DFT results

We ran rev-vdW-DF2 on BBB adsorbed on Al/Rh-terminated RhAl(110) and found that its minimum bond length from adsorbed-species boron to surface rhodium is 1.97 Å, its minimum bond length from adsorbed-species boron to surface aluminum is 2.25 Å and its length of the longest B-B bond within the adsorbed species is 1.62 Å.
We ran rev-vdW-DF2 on BH adsorbed on Rh(111) with an F precoverage of 13.9 nm⁻² (in-plane cell area 1.01 nm²) (remark: an adsorbed state may be short-lived) and found that its minimum bond length from adsorbed-species boron to surface rhodium is 2.06 Å and its B-H bond length of the adsorbed species is 1.20 Å.